hydrogen interstitial defect in a-In-Sn-O, In/Sn = 9/1 (Fermi level at the conduction band minimum, against ½H2) was studied in DD-PBE0 (remark: a learned potential made the glass; not checked against measurements), where its standard deviation over samples of the formation energy at the most stable site, charge +1 equals 0.19 eV and its standard deviation of the per-sample minimum formation energy over sites for q = -1 (non-hydride configurations excluded at q = -1) equals 0.18 eV.

H_i defect in amorphous In-Sn-Zn oxide, cation ratio In:Sn:Zn = 1:1:1 (Fermi level at the conduction band minimum, against ½H2) was studied in HISS (remark: a learned potential made the glass; not checked against measurements), where its standard deviation over samples of the formation energy at the most stable site, charge +1 equals 0.20 eV and its standard deviation of the per-sample minimum formation energy over sites for q = -1 (non-hydride configurations excluded at q = -1) equals 0.26 eV.